DFT results

compound	space group	system	theory	remark	result
VNbO4	Cmmm	-	r2SCAN meta-GGA	-	density of states within about 0.2 eV of the Fermi level 0.406 states/eV per atom; spin polarisation near the Fermi level 82.61 %; largest spin moment on one atom 1.628 μB
ZrTaNb2N4	P-6m2	-1.5% uniaxial strain along [0001]	AM05	-	density of states within about 0.2 eV of the Fermi level 0.233 states/eV per atom
Ti6GaSn	P-6m2	-	DFT (PBE)	doubtful	density of states within about 0.2 eV of the Fermi level 0.819 states/eV per atom
CoNi3Si4	Pm	+3% biaxial strain in the (010) plane	optB88-vdW	-	density of states within about 0.2 eV of the Fermi level 0.306 states/eV per atom
NbTaS2Se2	P3m1	-	r2SCAN meta-GGA	-	density of states within about 0.2 eV of the Fermi level 0.798 states/eV per atom
Co2IrSi6	P-3m1	-	DFT (PBE)	-	density of states within about 0.2 eV of the Fermi level 0.323 states/eV per atom
LiTi3S6	P-3m1	-	vdW-DF-cx	-	density of states within about 0.2 eV of the Fermi level 0.353 states/eV per atom
TiW2HfSi4	Pmm2	+2.4% biaxial strain in the (001) plane, other dimensions held	DFT-LDA	-	density of states within about 0.2 eV of the Fermi level 0.413 states/eV per atom; mean in-plane stress, positive in tension 10.10 GPa